Calculated properties

Crystal & Space group & Method & Remark & Result \\
\hline
LuScIn$_{2}$N$_{4}$ & No. 166 & HSE06 & - & calculated minimum direct energy gap 2.865 eV \\
SrCdSbH & No. 156 & HSE06 & - & calculated energy gap 1.72 eV \\
FeB-type TiSi & Pnma & HSE06 & - & electronic density of states near the Fermi level (within about 0.2 eV) 0.176 states/eV per atom \\
Sr3Ag2Mg2P4 & P-3m1 & LDA & - & formation energy from the elements -0.92 eV/atom \\
MnIn$_{2}$ & No. 123 & WC & - & net spin moment 0.92 Bohr magnetons per atom \\
PtAuSn$_{4}$ & No. 123 & HSE06 & - & electronic density of states near the Fermi level (within about 0.2 eV) 0.385 states/eV per atom \\
CaMg5As4 & P-3m1 & r²SCAN & - & unit-cell edge length a 4.304 Å; length of lattice vector c 13.86 Å; crystal density 3.446 g/cm3; mean NN distance 2.696 Å \\
Sn$_{5}$Si$_{2}$C & No. 156 & GGA-PBEsol & - & incompressibility 57 GPa \\
MgPb$_{4}$Se$_{2}$Te$_{3}$ & No. 160 & r²SCAN & - & CBM effective mass 0.60 m0 \\
PdPtSi$_{2}$ & No. 26 & PET-OMat-S (machine-learned potential) & without LO-TO splitting & highest Γ-point phonon frequency 389 cm-1 \\
Tl$_{2}$HSeBr & No. 11 & GGA-PBEsol & - & lowest optical phonon frequency at Γ (imaginary shown as negative) 21.76 cm-1; relative permittivity ε$_{r}$ (electronic contribution, averaged over directions) 7.833; mean long-wavelength refractive index 2.799 \\
FeRhCoSi & No. 216 & PBEsol+SOC & - & net spin moment 1.20 Bohr magnetons per atom \\